{"formula": "Zr3RuO", "sg": "No. 63", "case": "(011)-oriented surface", "xc": "DFT (LDA)", "γ_surf [J/m^2]": 2.1}
{"formula": "HfTa2Si6", "sg": "No. 21", "xc": "DFT (r2SCAN)", "theoretical E_gap [eV]": 0.0}
{"formula": "La2MgNbO6", "sg": "P21/c", "case": "interstitial F", "xc": "DFT (r2SCAN)", "F binding energy (one added atom) [eV]": 3.17, "lattice volume expansion due to a single fluorine interstitial [Å3]": 8.7, "Δμ_tot of the cell upon incorporation of a single F atom [μ_B]": -1}
{"formula": "Sr3EuO4", "sg": "Cmmm", "xc": "r²SCAN+rVV10", "enthalpy of formation [eV/atom]": -3.0}